dolomite-type BaB₂SnO₆ (-1.5% equibiaxial strain in (0001), other strain components zero) was studied in HISS+SOC, where its calculated band gap equals 6.98 eV.